Calculated properties

1. HfSTe, bismuth dopant on a tellurium site in a sheet, 8.33% Bi substitution: GGA-PBE (remark: doubtful) work function φ 4.8 eV
2. CoNiCu (space group Imm2), (010) surface, 9.0 Å film: GGA-PBE work function φ 4.8 eV
3. MoRu(11-20) surface (space group P-6m2), t_film = 9.6 Å: GGA-PBE work function φ 4.3 eV
4. Zr2CN(11-20) surface (space group R-3m), t_film = 8.2 Å: GGA-PBE work function φ 3.1 eV
5. ZrSnS2Se2 (space group P2/m), 2D sheet, 1-layer-thick film: PBE+D3(BJ) work function φ 6.1 eV
6. CuAuSn, (001)-oriented slab, ~13 Å slab cut parallel to {001} of the tetragonal parent structure, with In occupying the outermost Sn sites: GGA-PBE work function φ 4.2 eV
7. HfZr(10-10) surface (space group R-3m), t_film = 6.3 Å: PW91 work function φ 3.7 eV
8. Ni3Sn2Sb2(001) surface (space group C2/m), t_film = 10.2 Å: r²SCAN work function φ 4.5 eV
9. lithium-intercalated graphite (LiC6), (10-10)-oriented surface, t_film = 7.5 Å: PBE+D3 work function φ 5.6 eV
10. VMo3(010) surface (space group Cmmm), t_film = 8.8 Å: GGA-PBE work function φ 4.2 eV
11. NaTh3(111) surface (space group Pm-3m), t_film = 5.7 Å: r²SCAN work function φ 3.5 eV
12. HfNb2 (space group P-3m1), (11-20) surface, 7.1 Å film: r2SCAN+rVV10 work function φ 4.7 eV
13. γ′-Cu3Al(100) surface, t_film = 8.5 Å: revPBE work function φ 4.6 eV
14. rock-salt HfC(110) surface (space group Fm-3m), t_film = 8.2 Å: WC work function φ 3.8 eV; vs expt.: HfC (Fm-3m): work function 3.4 eV
15. Mg2Ag5(001) surface (space group C2/m), t_film = 6.6 Å: GGA-PBE work function φ 4.0 eV
16. Fe2PtNi (space group Pmmm), (110) surface, 8.5 Å film: GGA-PBE work function φ 4.9 eV